Simulation summary

Calculations on Pt<sub>2</sub>SrY [Pmmn] with r2SCAN meta-GGA yield a magnetic moment per atom of 0.0 μ_B/atom.
Calculations on IrO<sub>48</sub>SbSi<sub>22</sub> [C2/m] with r²SCAN0 yield a magnetic moment per atom of 0.0 μ_B/atom.
Calculations on Zn15PtTi16O48 [P1] with r²SCANh yield a magnetic moment per atom of 0.0 μ_B/atom.
With r2SCAN meta-GGA, we obtain for CSi [P-3m1] a magnetic moment per atom of 0.0 μ_B/atom.
Calculations on BaRuO4 [Pnma] with r2SCAN meta-GGA yield a magnetic moment per atom of 0.0 μ_B/atom.
With r2SCAN meta-GGA, we obtain for K<sub>2</sub>O<sub>5</sub>Th<sub>2</sub> [C2/m] a magnetic moment per atom of 0.0 μ_B/atom.
Calculations on WTc2Si [Cm] with r2SCAN meta-GGA yield a magnetic moment per atom of 0.0 μ_B/atom.
With r2SCAN meta-GGA, we obtain for Sc4Co4Ge7 [I4/mmm] a magnetic moment per atom of 0.0 μ_B/atom.
With r²SCAN0, we obtain for EuMg<sub>8</sub>O<sub>16</sub>Sr<sub>7</sub> [Pm] (remark: the magnetic order is undecided) a magnetic moment per atom of 0.2 μ_B/atom.
With r²SCAN+rVV10, we obtain for AsTl [P-3m1] a magnetic moment per atom of 0.0 μ_B/atom.
With r2SCAN meta-GGA, we obtain for Co<sub>2</sub>ReSbSc<sub>12</sub>Si<sub>2</sub> [Immm] (remark: the magnetic order is undecided) a magnetic moment per atom of 0.0 μ_B/atom.
With HSEsol, we obtain for Ba<sub>12</sub>S<sub>28</sub>SnZn<sub>12</sub>Zr [I4/m] a magnetic moment per atom of 0.0 μ_B/atom.
Calculations on AlAu<sub>2</sub>Ni [P4mm] with r2SCAN meta-GGA yield a magnetic moment per atom of 0.0 μ_B/atom.
With r²SCAN+rVV10, we obtain for In3TaSe4 [I-43m] a magnetic moment per atom of 0.0 μ_B/atom.
Calculations on AuSnU [P6<sub>3</sub>mc] with r2SCAN meta-GGA yield a magnetic moment per atom of 0.0 μ_B/atom.
With HSE06 hybrid DFT, we obtain for AgBa<sub>15</sub>O<sub>40</sub>ReW<sub>7</sub> [Cm] a magnetic moment per atom of 0.0 μ_B/atom.